Hg3 S8 Zn5 (P3m1)
functional: PW91
remark: doubtful: it includes the strain energy of another functional's geometry
formation energy from the elements: -0.56 eV/atom

Pb3 Si5 (Pmm2), +1% (001) biaxial strain
functional: PBEsol
mean atomic volume: 26.8 Å3/atom

Co8 Mo1 Ta1 Ti2 (P3m1)
functional: PET-OMat-S (machine-learned potential)
polycrystalline shear modulus in the Voigt-Reuss-Hill approximation: 87.24 GPa
Young's modulus (Voigt–Reuss–Hill average): 226.1 GPa
elastic constant C11: 335.5 GPa
elastic constant C12: 118.3 GPa
elastic constant C13: 109.4 GPa
elastic constant C33: 318.5 GPa

NbVNi6 (C2/m)
functional: MACE-MPA-0 (machine-learned potential)
formation energy from the elements: -0.26 eV/atom